First-principles data

According to DFT-r2SCAN, the Cd_Al defect in sapphire (alumina) (net charge -1 e) has a mean Bader charge on 3 O atoms at 2.1 Å from the defect centre of -1.57 e, a mean Bader charge on 3 O atoms at 2.3 Å from the defect centre of -1.62 e, a mean Bader charge on 4 Al atoms at 2.9 Å from the defect centre of 2.51 e, a mean Bader charge on 3 Al atoms at 3.1 Å from the defect centre of 2.51 e, a mean Bader charge on 2 O atoms at 3.2 Å from the defect centre of -1.68 e and a q_Bader(O) for one atom 4.2 Å from the defect center of -1.67 e.

According to r2SCAN on r2SCAN+rVV10 geometries, an O atom (bonded to H and O, and to Ti of the surface) of intact adsorbed H2O2 on bare C54-TiSi2(001) (coverage 0.64 per nm²) (remark: the thin slab distorts; the surface is metastable, as it has a lower form; at best metastable, as a reacted form is lower) has a ground-state Bader charge of O of -0.77 e, a final-state partial charge on O from Bader analysis, including the charge of the core hole of -0.65 e and an increase in the adsorbate's Bader electron population with the core hole (an overestimate of the charge transfer) of 0.89.

At the DFT-r2SCAN level, a S_O-O_i pair in alpha-quartz silica (net charge 0 e) shows a mean Bader charge on 3 O atoms at 3.1 Å from the defect centre of -1.61 e, a mean Bader charge on 2 O atoms at 3.2 Å from the defect centre of -1.62 e, a q_Bader(O) for one atom 3.5 Å from the defect center of -1.62 e, a mean Bader charge on 2 Si atoms at 3.5 Å from the defect centre of 3.23 e and a mean Bader charge on 2 O atoms at 3.8 Å from the defect centre of -1.62 e.

At the r2SCAN on r2SCAN+rVV10 geometries level, a surface O atom (bonded to 4 Ga; 1.6 Å below the adsorbate-free surface's top heavy atom) beside reacted EtSH (split into C2H5S (on Ga) and H (on O)) on clean β-Ga2O3(010) surface (coverage 0.73 × 10¹⁴ cm⁻²) (remark: the surface is metastable, as it has a lower form; other products may be lower) shows a ground-state Bader charge of O of -1.30 e and a final-state partial charge on O from Bader analysis, including the charge of the core hole of -0.82 e.

According to r2SCAN on r2SCAN+rVV10 geometries, a surface O atom (bonded to 2 H and Zn; donating 2 H bonds to O; 0.6 Å above the adsorbate-free surface's top heavy atom) beside reacted SiMe3Cl (split into C3H9Si (on O) and Cl (on Zn)) on hydroxylated wurtzite ZnO(0001), with 5.6 bridging OH per nm² (coverage 0.92 per nm²) (remark: the slab has an unscreened polarization field; other products may be lower) has a ground-state Bader charge of O of -1.35 e and a final-state partial charge on O from Bader analysis, including the charge of the core hole of -0.85 e.

At the DFT-r2SCAN level, a v_Hf-v_O pair in monoclinic hafnium oxide (q = -2, 3-fold coordinated O site, host O–Hf bond lengths 2.04–2.14 Å) shows a q_Bader(O) for one atom 4.1 Å from the defect center of -1.36 e and a q_Bader(Hf) for one atom 4.3 Å from the defect center of 2.65 e.

According to r2SCAN on r2SCAN+rVV10 geometries, an O atom (in ClMoO2; bonded to Mo, and to In of the surface; one of 2 alike) of the adsorbed product of the step MoO2Cl2 → MoO2Cl* + Cl* on bare InP(110) (coverage 0.68 per nm²) (remark: the product may have lower forms) has a ground-state Bader charge of O of -0.92 e.

At the DFT-r2SCAN level, oxygen diffusing interstitially in ruthenium (P63/mmc, #194) (at the top of the highest barrier on the 3D diffusion pathway, 3 Ru neighboring O) shows a Bader charge on O of -0.98 e and an O Bader volume of 7.1 Å³.

According to r2SCAN on r2SCAN+rVV10 geometries, a surface O atom (bonded to H and Ga, and to In of the adsorbate; donating an H bond to O; 1.9 Å below the adsorbate-free surface's top heavy atom; one of 2 alike) beside intact adsorbed InCl3 on amorphous InGaZnO4 surface at a coverage of 6.9 OH per nm² (coverage 0.86 × 10¹⁴ cm⁻²) (remark: one small patch, and a learned potential made the glass; the surface is metastable, as it has a lower form; partly dissociated, with a bond stretched by over 18%; a bond of the surface opens) has a ground-state Bader charge of O of -1.33 e, a final-state partial charge on O from Bader analysis, including the charge of the core hole of -0.84 e and a max–min spread in initial-state O 1s chemical shifts among like atoms of 0.29 eV.

According to r2SCAN on r2SCAN+rVV10 geometries, an O atom (bonded to C; one of 4 alike) of intact adsorbed Mo(CO)6 on bare (010) surface of NiSi (space group Pnma, b < a and b < c) (coverage 0.89 × 10¹⁴ cm⁻²) (remark: the thin slab distorts; the surface is metastable, as it has a lower form; at best metastable, as a reacted form is lower; a bond of the surface opens) has a ground-state Bader charge of O of -1.15 e, a final-state partial charge on O from Bader analysis, including the charge of the core hole of -0.73 e, an increase in the adsorbate's Bader electron population with the core hole (an overestimate of the charge transfer) of 0.80 and a max–min spread in initial-state O 1s chemical shifts among like atoms of 0.27 eV.

At the r2SCAN on r2SCAN+rVV10 geometries level, an O atom (bonded to C; one of 10 alike) of gaseous dimanganese decacarbonyl (Mn2(CO)10) (gas phase, single molecule) shows a ground-state Bader charge of O of -1.14 e, a final-state partial charge on O from Bader analysis, including the charge of the core hole of -0.68 e and a max–min spread in initial-state O 1s chemical shifts among like atoms of 0.33 eV.

At the r2SCAN on r2SCAN+rVV10 geometries level, an O atom (bonded to C, and to 2 Al and Ru of the surface) of intact adsorbed acetone on pristine RuAl (110) facet (coverage 1.00 × 10¹⁴ cm⁻²) shows a ground-state Bader charge of O of -1.34 e, a final-state partial charge on O from Bader analysis, including the charge of the core hole of -0.85 e and an increase in the adsorbate's Bader electron population with the core hole (an overestimate of the charge transfer) of 0.58.

At the r2SCAN on r2SCAN+rVV10 geometries level, a surface O atom (bonded to 2 H and Zr; donating an H bond to O; 0.9 Å above the adsorbate-free surface's top heavy atom) beside reacted hexafluoroacetylacetone (enol) (split into C5HF6O2 (on Zr) and H (on O)) on ZrO2(-111) (monoclinic, hydroxylated, bridging OH at 4.5 nm⁻²) (coverage 0.75 × 10¹⁴ cm⁻²) (remark: other products may be lower) shows a ground-state Bader charge of O of -1.33 e and a final-state partial charge on O from Bader analysis, including the charge of the core hole of -1.16 e.

According to DFT-r2SCAN, an Al_In-Si_In pair in bixbyite indium oxide (Ia-3, #206) (Q = +1 e, one In site with CN = 6, d(In–O) = 2.18 Å, the other with CN = 6, d(In–O) = 2.13–2.23 Å) has a q_Bader(O) for one atom 2.7 Å from the defect center of -1.39 e, a q_Bader(O) for one atom 3.2 Å from the defect center of -1.27 e, a q_Bader(In) for one atom 3.4 Å from the defect center of 1.93 e, a q_Bader(O) for one atom 3.4 Å from the defect center of -1.39 e, a q_Bader(O) for one atom 3.5 Å from the defect center of -1.48 e and a net Bader charge of one oxygen atom located 3.6 Å from the center of the defect, for the lower-valued of 2 kinds of site there of -1.41 e.

According to DFT-r2SCAN, a v_Hf-v_O pair in HZO (Pc, #7) (polar orthorhombic, layer-by-layer Hf/Zr ordering on (001), defect charge -2, O site (nearest neighbors: 2 Hf at 2.04–2.13 Å, 1 Zr at 2.17 Å)) has a q_Bader(O) for one atom 2.2 Å from the defect center of -1.26 e, a q_Bader(O) for one atom 2.5 Å from the defect center of -1.27 e, a q_Bader(O) for one atom 2.7 Å from the defect center of -1.25 e, a net Bader charge of one oxygen atom located 2.8 Å from the center of the defect, for the lower-valued of 2 kinds of site there of -1.32 e, a Bader charge of one O atom 2.8 Å from the defect center (higher value of the 2 types at that distance) of -1.24 e and a q_Bader(O) for one atom 3.0 Å from the defect center of -1.34 e.

According to DFT-r2SCAN, an O atom (bonded to 1 Ti at 1.90 Å and 2 Hf at 2.02 to 2.04 Å; 1.8 Å into the monoclinic HfO2(001) from the electrode's outer plane) in a stack of monoclinic HfO2(001) film with Ti3AlC(001) top and bottom electrodes (remark: one small model of the interface; the stack's own moments are left out) has a ground-state Bader charge of O of -1.37 e and an electron gain on the core-hole atom in bands within about 1 eV of the Fermi level of -0.01.

According to r2SCAN on r2SCAN+rVV10 geometries, an O atom (in C5H13AlO; bonded to C and Al, and to Si of the surface) of reacted AlMe2(OiPr) (inserted into a surface Ge-Si bond) on Si0.5Ge0.5(100)-(2×1), with one H on each dimer atom (coverage 0.82 per nm²) (remark: one random arrangement of the alloy; other products may be lower) has a ground-state Bader charge of O of -1.46 e, a final-state partial charge on O from Bader analysis, including the charge of the core hole of -0.88 e and an increase in the adsorbate's Bader electron population with the core hole (an overestimate of the charge transfer) of 0.22.